Computed values

- NiP$_{2}$Se$_{7}$ (C2/m): r2SCAN+rVV10 largest atomic moment 1.32 μB, magnetisation 0.00 T, lead of parallel spins over the best other order -57 meV per magnetic atom
- MnFe intermetallic (Pm$\bar{3}$m): r2SCAN meta-GGA largest atomic moment 3.26 μB, magnetisation 0.00 T, size of the spin polarisation at Fermi level 0.00 %, lead of parallel spins over the best other order -123 meV per magnetic atom